Computed values

According to r2SCAN, a neutral H interstitial in TiGeO4 (space group Cmmm) (24-atom cell) has a calculated energy gap between occupied and unoccupied states of 0.000 eV. At the DD-PBE0 level, Au substituting for Si in Mg2SiO4 (space group Fd-3m) (1 in 8) shows a calculated energy gap between occupied and unoccupied states of 4.039 eV, a total spin moment ms of the cell of 3 μB and a largest local magnetic moment (spin contribution) of 1.046 μB. According to evGW0@r2SCAN, a neutral Se monovacancy in hexagonal YTlSeTe (space group P-6m2, No. 187) (32-atom simulation cell) has a calculated energy gap between occupied and unoccupied states of 0.935 eV. At the AK13 level, a neutral Se monovacancy (site 5 of 5) in trigonal Pb4Sn2Se5Te (space group P3m1, No. 156) (36-atom simulation cell) shows a calculated energy gap between occupied and unoccupied states of 0.543 eV. According to HSE03, a neutral Sn antisite on the Ge site (site 5 of 6) in triclinic Sn5Ge6Si5 (space group P1, No. 1) (32-atom simulation cell) has a calculated energy gap between occupied and unoccupied states of 0.149 eV. According to DD-PBE0, a substitutional Sm impurity at the La site (site 2 of 4) in monoclinic LaP2 (lanthanum diphosphide) (space group Cc, No. 9) (1 of 8 replaced) has a calculated energy gap between occupied and unoccupied states of 0.320 eV, a total spin moment ms of the cell of 5 μB and a largest local magnetic moment (spin contribution) of 5.304 μB. According to PBEsol, a substitutional Ge impurity at the As site in triclinic Sr2SbSnAs (space group P-1, No. 2) (1 of 6 replaced) (remark: doubtful: the moment doesn't fit the electron count, so bands are partly filled on this k-mesh) has a calculated energy gap between occupied and unoccupied states of 0.000 eV. According to LDA, a substitutional Ge impurity at the S site in chalcopyrite copper gallium sulfide (1 of 16 replaced) has a calculated energy gap between occupied and unoccupied states of 0.000 eV. According to optB88-vdW, a substitutional Li impurity at the Cd site in stannite copper cadmium germanium selenide (1 of 4 replaced) has a calculated energy gap between occupied and unoccupied states of 0.000 eV. According to HSE06+D3(BJ), a substitutional As impurity at the S site (site 6 of 8) in trigonal TiSn3S8 (space group P3m1, No. 156) (1 of 24 replaced) has a calculated energy gap between occupied and unoccupied states of 0.000 eV. According to HSE06, a neutral native O interstitial in tetragonal Ba5Au2O8 (space group I4/mmm, No. 139) (30-atom simulation cell) has a calculated energy gap between occupied and unoccupied states of 0.000 eV and a largest local magnetic moment (spin contribution) of 0.723 μB. According to HISS, Ru substituting for Fe (site 2 of 2) in LiFeO3 (space group P1) (1 in 6) (remark: not the ground state) has a calculated energy gap between occupied and unoccupied states of 2.076 eV, a total spin moment ms of the cell of 16 μB and a largest local magnetic moment (spin contribution) of 2.842 μB. According to PBEsol, a substitutional Sb impurity at the Te site (next to 6 Pb) in tetragonal Pb3SnSeTe3 (space group P4mm, No. 99) (1 of 12 replaced) has a calculated energy gap between occupied and unoccupied states of 0.000 eV. According to DD-PBE0, a substitutional Na impurity at the Li site in cubic Cs2LiTlCl6 (space group Fm-3m, No. 225) (1 of 4 replaced) has a calculated energy gap between occupied and unoccupied states of 3.910 eV. At the TM level, cubic BeTi (space group Pm-3m, No. 221) shows a calculated energy gap between occupied and unoccupied states of 0.000 eV. According to HSE06, As substituting for S (next to 4 Zn) in HgZn2S2Se (space group R3m) (1 in 8) has a calculated energy gap between occupied and unoccupied states of 0.000 eV. At the HSE06 level, a substitutional As impurity at the S site (next to 2 Cd and 2 Zn) in orthorhombic CdZn3S2Se2 (space group Amm2, No. 38) (doped with 12.5% arsenic) shows a calculated energy gap between occupied and unoccupied states of 0.000 eV. According to DD-RSH-CAM, a substitutional Br impurity at the Mg site in α-magnesium sesquicarbide (1 of 16 replaced) has a calculated energy gap between occupied and unoccupied states of 1.265 eV, a total spin moment ms of the cell of 1 μB and a largest local magnetic moment (spin contribution) of 0.163 μB. At the EV93 level, a neutral Sb vacancy (site 8 of 8) in In5Ga3Sb8 (space group P1) (32-atom cell) shows a calculated energy gap between occupied and unoccupied states of 0.000 eV. At the LDA level, a substitutional As impurity at the Se site (site 4 of 4) in rhombohedral Cd3Zn5Se4Te4 (space group R3m, No. 160) (1 of 12 replaced) shows a calculated energy gap between occupied and unoccupied states of 0.000 eV. At the HSE06 level, a substitutional P impurity at the O site (4-fold site) in orthorhombic SrSnO3 (strontium stannate) (space group Imma, No. 74) (doped with 16.7% phosphorus) shows a calculated energy gap between occupied and unoccupied states of 0.140 eV, a total spin moment ms of the cell of 1 μB and a largest local magnetic moment (spin contribution) of 0.369 μB. According to HSE06, a substitutional Al impurity at the Cd site (site 1 of 8) in rhombohedral Cd4S3Se (space group R3m, No. 160) (1 of 24 replaced) has a calculated energy gap between occupied and unoccupied states of 0.000 eV. According to optB88-vdW, tetragonal Fe4TiSi3 (space group P4/mmm, No. 123) has a calculated energy gap between occupied and unoccupied states of 0.000 eV. According to PBEsol, a substitutional Ga impurity at the In site (next to 4 Sb) in monoclinic In2Al2AsSb3 (space group Pm, No. 6) (1 of 8 replaced) has a calculated energy gap between occupied and unoccupied states of 0.000 eV.